Computed values

Formula & Space group & Case & Method & Remark & Result \\
\hline
monoclinic Al$_7$BN$_8$ & #8 & $\mathrm{As_{Al}}$, atomically ordered alloy, substitution at the 4b Wyckoff site, 4 neighbouring N atoms, average site–N distance 1.90 Å & HSE06 & the host's gap may be too narrow & transition level above valence band (+2/0) 3.13 eV; transition level below conduction band (+2/0) 1.92 eV; transition level above valence band (0/-2) 4.23 eV; transition level below conduction band (0/-2) 0.83 eV \\
[RuF4(OH)(H2O)]²⁻ anion in water & - & doublet state, octahedral geometry & ωB97M-V/SMD//B3LYP-D4 with no outer waters & - & lowest Wiberg bond order from Ru to F 0.34; highest Wiberg bond order from Ru to F 0.40; Wiberg bond order from Ru to hydroxide 0.59; Wiberg bond order from Ru to water 0.26 \\
hydroxylated wurtzite ZnO(0001), with 5.6 bridging OH per nm² & - & reaction O-GaEt2* + H2O → O-GaEt(OH)* + C2H6 (co-reactant's ligand exchange; following O-H* + GaEt3 → O-GaEt2* + C2H6; the grafted Ga is bonded to one O and one OH of the surface), 1.08 nm² cell & RPBE//r2SCAN+rVV10 & r2SCAN+rVV10 missed its lab check on barriers; a higher saddle may lie on the way; the barrier may be largely the molecule's release from another site; the polar slab has an unscreened field; the saddle covers only a later part of the step & activation barrier (from the adsorbed state) 1.33 eV; transition-state energy (relative to the separated reactants) 0.54 eV; reverse barrier (from the adsorbed products) 1.66 eV \\
SiHI$_3$* → SiHI$_2$* + I* on Co/Si-terminated CoSi(100) & - & - & rev-vdW-DF2 & the barrier may be too low, as DFT didn't follow the whole path; it probably has a faster way to split & Si-I distance in the transition state (breaking bond) 3.50 Å; magnitude of the transition state's imaginary frequency (rigid slab) 26 cm-1; net Bader charge on the adsorbate in the transition state -0.45 e; zero-point correction to the forward barrier -0.01 eV \\
gas-phase dissociation AlHMe → AlH + CH3 & - & - & r2SCAN-D4//ωB97X-D3(BJ) & not checked against measurements & bond dissociation energy at 0 K 2.10 eV \\
low-density a-InGaZnO$_4$ (ρ = 4.75 g/cm³) & - & In atom (bonded to 5 O; 2.75 Å from the defect) at an O vacancy (charge +2; the missing O was bonded to 3 In; nearest metals In at 2.3 Å, In at 2.5 Å, In at 2.7 Å, Ga at 3.2 Å and Ga at 3.6 Å) & r2SCAN & not checked against measurements; a learned potential made the glass; without the cell's charged background, about 0.2 eV higher per unit of positive charge; with the core hole its sign may differ & initial-state In 1s binding-energy shift (relative to its element's mean in the defect-free film) 0.84 eV; initial-state In 1s binding-energy shift (relative to the same atom without the defect) 0.68 eV \\
O in place of one Pd atom 1.9 Å below the Pd(100) surface & - & O relaxes off the site & rev-vdW-DF2 & metastable, as the impurity lies over 1 eV lower away from the site & height of O above the clean surface's top atoms -2.59 Å; displacement of O from the lattice site 1.19 Å; distance from O to the nearest Pd 1.99 Å; Bader charge of O -0.65 e; largest displacement of a host atom 0.14 Å \\
perovskite BaTiO3 & - & (111) film at -2% biaxial strain, space group R3m, pseudocubic axes a ≤ b ≤ c & PBEsol & not checked against measurements & lattice constant a 3.950 Å; lattice constant b 3.950 Å; lattice constant c 3.950 Å; volume per formula unit 61.61 Å³; mean bond angle at the anions that join octahedra 173.7 degrees; largest deviation of a cell angle from 90° 1.2 degrees \\
orthorhombic yttrium silicide (YSi) & #63 & 0.2 at% Si above stoichiometry & RPBE + dilute-defect thermodynamics & the same calculation in r2SCAN missed its lab check on diffusion in compounds; a lower path may exist & effective activation energy at 300 °C of diffusion by the Si vacancy, formation plus migration (along a) 7.05 eV; effective activation energy at 300 °C of diffusion by the Si antisite-vacancy pair, formation plus migration (along a) 1.90 eV; effective activation energy at 300 °C of diffusion by the divacancy, formation plus migration (along a) 4.99 eV; effective activation energy at 300 °C of diffusion by the Si interstitial, formation plus migration (along a) 2.90 eV \\
HfN & Fm-3m & cleavage on the (110) plane, with a stepped cut in a cell of 4.52 × 6.40 Å & r2SCAN & not checked against measurements; r2SCAN probably overstates the clean faces' magnetism & relaxed work of separation (both faces together, for the lowest structure found in r2SCAN) 4.63 J/m² \\
HCHO* → HCO* + H* on Al/Ir-terminated IrAl(110) & - & - & optB88-vdW//rev-vdW-DF2 & not checked against measurements & reaction energy (each species adsorbed separately) -0.52 eV \\
electron-impact ion-pair formation from gas-phase AlCl3(AsH3) giving AlCl2(AsH3)⁺ and Cl⁻ & - & - & B2GP-PLYP-D3(BJ)//ωB97X-D3(BJ) & not checked against measurements & thermochemical threshold energy at 0 K 7.91 eV \\